Computed values

compound	space group	case	theory	remark	result
Sn2CdBeAs4	I-42m, No. 121	(102) slab	r²SCAN	on (102), C nearest to Be, O to As and Be	barrier to splitting adsorbed CO2 in r2SCAN 1.68 eV; barrier to splitting gaseous CO2 in r2SCAN 1.505 eV; transition-state energy for splitting CO2 in r2SCAN 1.50 eV
V2Ti3Cr3Li4O16	Cm, No. 8	-	r²SCAN	-	net moment 0.21 μB/atom